Simulation summary

[rev-vdW-DF2//r2SCAN+rVV10] bare molybdenum(110), reaction Ti(NMe2)4 → C8H23N4Ti* + H* (by C-H scission; Ti(NMe2)4 = tetrakis(dimethylamido)titanium), lateral cell area: 1.12 nm² (remark: not checked against measurements): reaction energy to the adsorbed products relative to the separated reactants (annealed surface) = -3.98 eV
[r2SCAN+rVV10//rev-vdW-DF2] the reaction SiH3Cl* → SiH2Cl* + H* on Ni-terminated δ-Ni2Si(100) (axes b < a < c) (remark: not checked against measurements): reaction energy relative to isolated adsorbed species, without coadsorbate interactions = -0.49 eV
[optB88-vdW//rev-vdW-DF2] surface dissociation step CH2CNHCH2* + * → CH2CNHCH* + H* on Co/Si-terminated CoSi(100) (remark: not checked against measurements): reaction energy relative to isolated adsorbed species, without coadsorbate interactions = 0.10 eV
[r2SCAN+rVV10//rev-vdW-DF2] the reaction Ir(CH2CHCH2)3* → Ir(CH2CHCH2)2* + CH2CHCH2* on Si-terminated IrSi(011) (axes b < a < c) (remark: this method puts whole depositions too far uphill): reaction energy relative to isolated adsorbed species, without coadsorbate interactions = -2.21 eV
[optB88-vdW//r2SCAN+rVV10] Al2O3 (amorphous, bare surface), reaction O-[C4H12NSi]* + MoO2Cl2 → O-MoOCl2(O[C4H12NSi])* at a full inhibitor layer of (dimethylamino)trimethylsilane (bound by SiMe3(NMe2) → SiC4H12N* + CH3*; 0.9 per nm²), lateral cell area: 1.11 nm² (remark: not checked against measurements; one patch of a glass that a learned potential made): ΔE, separated reactants → adsorbed products = -0.85 eV
[optB88-vdW//rev-vdW-DF2] Al(CH3CH(CH2)CH3)3I* → Al(CH3CH(CH2)CH3)3* + I* on the Al/Sc-terminated Al3Sc(111) surface (remark: this method puts whole depositions too far uphill; an adsorbate has partly split): reaction energy relative to isolated adsorbed species, without coadsorbate interactions = -0.33 eV
[rev-vdW-DF2] the reaction cyclo[C(C(C)(CH3))CCHC(CH3)(O)CHCH]* + O* → cyclo[C(C(C)(CH2))CCHC(CH3)(O)CHCH]* + OH* on Ru(10-11) (remark: not checked against measurements): reaction energy relative to isolated adsorbed species, without coadsorbate interactions = 0.37 eV
[optB88-vdW//rev-vdW-DF2] H loss from SiH2F* to give SiHF* and H* on the Si-terminated (10-11) facet of hexagonal-phase MoSi2 (remark: not checked against measurements; the surface itself rearranges; a pose with a barely broken bond is lower): reaction energy relative to isolated adsorbed species, without coadsorbate interactions = -0.59 eV
[r2SCAN+rVV10//rev-vdW-DF2] elementary step Mo(NH2)Br2* → Mo(HBr)(NH)Br* on β-Mo2N(001) with Mo/N termination (remark: this method puts whole depositions too far uphill; the program warned about an electronic state): reaction energy relative to isolated adsorbed species, without coadsorbate interactions = 1.99 eV
[rev-vdW-DF2] CoSi2(111) surface reaction of H2O* with O* to yield 2 OH* (terminating layer Si) (remark: not checked against measurements): reaction energy relative to isolated adsorbed species, without coadsorbate interactions = -0.93 eV
[rev-vdW-DF2//r2SCAN+rVV10] amorphous Ta2O5 with 4.7 OH/nm², reaction O-H* + MoO2Cl2 → O-MoO2Cl* + HCl at a full inhibitor layer of ethanol (bound by EtOH + OH* → C2H5O* + H2O; 4.7 per nm²), less one molecule per cell,, lateral cell area: 1.27 nm² (remark: not checked against measurements; one patch of a glass that a learned potential made; the slab has a lower form): ΔE_rxn (separated reactants → separated products) = 0.08 eV
[optB88-vdW//rev-vdW-DF2] bond scission of adsorbed CH3CH(CH3)NC(CH3)NC(CH3)2O that gives CH3CH(CH3)NC(CH3)NC(CH3)CH3* and O* on copper (111) (remark: not checked against measurements): reaction energy relative to isolated adsorbed species, without coadsorbate interactions = 0.93 eV
[r2SCAN+rVV10//rev-vdW-DF2] H atom transfer from adsorbed C2H5 to the Si-terminated NbSi2(10-12) surface, leaving C2H4* (remark: not checked against measurements): reaction energy relative to isolated adsorbed species, without coadsorbate interactions = 0.18 eV
[optB88-vdW//rev-vdW-DF2] the reaction cyclo[CH2CH2CH2CH2CH2]* → cyclo[CH2CH2CH2CH2CH]* + H* on Al-terminated θ-CuAl2(001) (remark: not checked against measurements): reaction energy relative to isolated adsorbed species, without coadsorbate interactions = 0.20 eV
[r2SCAN+rVV10//rev-vdW-DF2] the reaction Ti(N(CH3)2)4* + H* → Ti(N(CH3)2)3* + HN(CH3)2* on Si-terminated C49-TiSi2(021) (axes a < c < b) (remark: this method puts whole depositions too far uphill): reaction energy relative to isolated adsorbed species, without coadsorbate interactions = -0.66 eV
[ωB97M-V//r2SCAN+rVV10] a-Si3N4 surface bearing 4.3 NH2 groups and 4.3 NH groups per nm², reaction Ru(tmm)(CO)3 → Ru(tmm)(CO)2* + CO (Ru(tmm)(CO)3 = tricarbonyl(trimethylenemethane)ruthenium) at a full inhibitor layer of benzoic acid (bound by PhCOOH + NH2* → C7H5O2* + NH3; 4.3 per nm²), less one molecule per cell,, lateral cell area: 1.16 nm² (remark: not checked against measurements; its edge-sharing tetrahedra may be unusually reactive; one patch of a glass that a learned potential made; the slab has a lower form): ΔE, separated reactants → adsorbed products = 1.15 eV, ΔE_rxn (separated reactants → separated products) = 1.32 eV